We ran rMS-RPBEl on TaWMo2 (Immm) and found that its theoretical band-gap energy is 0.00 eV.
When Co substituting for Pt in Pt3In8Ga (Pm-3m) (1 in 6) is calculated with DFT (r2SCAN), the substitution energy E_sub is 2.18 eV.